Simulation summary

[G0W0@ωB97X-D3(BJ)//ωB97X-D3(BJ)] gaseous IrCp(cod), name: (1,5-cyclooctadiene)(cyclopentadienyl)iridium (remark: not checked against measurements): electron binding energy of occupied level 25, numbered downward from the highest with degenerate levels taken together = 23.8 eV, electron binding energy of occupied level 26, numbered downward from the highest with degenerate levels taken together = 25.4 eV, electron binding energy of occupied level 27, numbered downward from the highest with degenerate levels taken together = 27.2 eV
[G0W0@ωB97X-D3(BJ)//ωB97X-D3(BJ)] gaseous MnCp(C2Me2)(CO), name: (2-butyne)(carbonyl)(cyclopentadienyl)manganese (remark: not checked against measurements; a ground state's spin is unsure): electron binding energy of occupied level 25, numbered downward from the highest with degenerate levels taken together = 17.9 eV, electron binding energy of occupied level 26, numbered downward from the highest with degenerate levels taken together = 17.9 eV, electron binding energy of occupied level 27, numbered downward from the highest with degenerate levels taken together = 18.0 eV, electron binding energy of occupied level 28, numbered downward from the highest with degenerate levels taken together = 21.7 eV, electron binding energy of occupied level 29, numbered downward from the highest with degenerate levels taken together = 22.5 eV, electron binding energy of occupied level 30, numbered downward from the highest with degenerate levels taken together = 23.5 eV
[G0W0@ωB97X-D3(BJ)//ωB97X-D3(BJ)] gaseous Cr(CO)4(PMe3), name: tetracarbonyl(trimethylphosphine)chromium (remark: not checked against measurements): electron binding energy of occupied level 25, numbered downward from the highest with degenerate levels taken together = 33.4 eV, electron binding energy of occupied level 26, numbered downward from the highest with degenerate levels taken together = 34.0 eV
[G0W0@ωB97X-D3(BJ)//ωB97X-D3(BJ)] gaseous Cu(nacnac)(SMe2), name: (dimethyl sulfide)(N,N'-dimethyl-2,4-pentanediiminato)copper (remark: not checked against measurements): electron binding energy of occupied level 25, numbered downward from the highest with degenerate levels taken together = 17.7 eV, electron binding energy of occupied level 26, numbered downward from the highest with degenerate levels taken together = 20.2 eV, electron binding energy of occupied level 27, numbered downward from the highest with degenerate levels taken together = 20.5 eV, electron binding energy of occupied level 28, numbered downward from the highest with degenerate levels taken together = 21.6 eV, electron binding energy of occupied level 29, numbered downward from the highest with degenerate levels taken together = 22.0 eV, electron binding energy of occupied level 30, numbered downward from the highest with degenerate levels taken together = 23.2 eV
[G0W0@ωB97X-D3(BJ)//ωB97X-D3(BJ)] gaseous SnCl2(OiPr), name: dichloro(isopropoxo)tin (remark: not checked against measurements): electron binding energy of occupied level 25, numbered downward from the highest with degenerate levels taken together = 25.1 eV, electron binding energy of occupied level 26, numbered downward from the highest with degenerate levels taken together = 30.5 eV
[G0W0@ωB97X-D3(BJ)//ωB97X-D3(BJ)] gaseous Ir(MeCp)2, name: bis(methylcyclopentadienyl)iridium (remark: not checked against measurements): electron binding energy of occupied level 25, numbered downward from the highest with degenerate levels taken together = 17.5 eV, electron binding energy of occupied level 26, numbered downward from the highest with degenerate levels taken together = 17.9 eV, electron binding energy of occupied level 27, numbered downward from the highest with degenerate levels taken together = 21.2 eV, electron binding energy of occupied level 28, numbered downward from the highest with degenerate levels taken together = 22.3 eV, electron binding energy of occupied level 29, numbered downward from the highest with degenerate levels taken together = 23.7 eV, electron binding energy of occupied level 30, numbered downward from the highest with degenerate levels taken together = 26.8 eV
[G0W0@ωB97X-D3(BJ)//ωB97X-D3(BJ)] gaseous Si(OH)(OtBu)2, name: bis(tert-butoxo)(hydroxo)silicon (remark: not checked against measurements): electron binding energy of occupied level 25, numbered downward from the highest with degenerate levels taken together = 31.3 eV
[G0W0@ωB97X-D3(BJ)//ωB97X-D3(BJ)] gaseous IrCl3Br, name: bromotrichloroiridium (remark: not checked against measurements; a ground state's spin is unsure): electron binding energy of occupied level 25, numbered downward from the highest with degenerate levels taken together = 24.5 eV, electron binding energy of occupied level 26, numbered downward from the highest with degenerate levels taken together = 25.2 eV, electron binding energy of occupied level 27, numbered downward from the highest with degenerate levels taken together = 25.8 eV